1. orthorhombic (Pca2_1) Hf0.5Zr0.5O2(001) ferroelectric capacitor with Ti-terminated TiN(111) electrodes at zero bias, 8 cation planes thick, ordered alloy, rock-salt TiN strained to fit the film, abrupt single-domain model, polarization counted from cubic fluorite, polarized from bottom to top, with one added O atom in the top electrode, one per 79 Å², neutral cell: PBEsol on r2SCAN+rVV10 geometries (remark: not checked against measurements; an electrode reconstructed; the defect may be spread over several sites; the film became distorted at an interface) formation energy of the added O (relative to O2 at 0 K, uncorrected) -4.67 eV
2. the aqueous cleavage of the Si-O bond of SiH2(SiH3)-OH (a cluster model of silicon) by OH⁻, 3 further explicit waters, etchant at 1 mol/L, associative path: PBE0-D3(BJ)/SMD//B3LYP-D4 (remark: this method missed its lab check) Gibbs energy barrier at 25 °C (largest rise from the reactants or any minimum reached first) 53.3 kJ/mol, log10 of the Eyring rate per bond in s⁻¹ (25 °C, 1 mol/L of etchant) 3.5
3. amorphous InGaZnO4 surface with 6.9 OH groups per nm², gain peak (mostly the Si-H stretch of SiH2 bonded to two O) in the infrared difference spectrum (after less before, reacting groups only, field normal to the surface, 20 cm-1 line width) of the step O-SiH2(NHtBu)* + H2O → O-SiH2(OH)* + tBuNH2 (earlier: SiH2(NHtBu)2 binds at O-H and loses NHtBu as tBuNH2), computational cell 1.2 nm² in area: r2SCAN+rVV10 (remark: not checked against measurements; one small patch, and a learned potential made the glass; the product may have lower forms) infrared intensity gained (per cell, as that of one line of the same height) 23 km/mol
4. cubic diamond (carbon), substitutional Na, μ_tot(q = 0) = 3 μB, μ_tot(q = -1) = 2 μB: HISS (remark: the spin is unsure; such values missed their lab check) emission width at 0 K (electron capture at charge 0) 0.25 eV, emission width at 0 K (hole capture at charge -1) 0.11 eV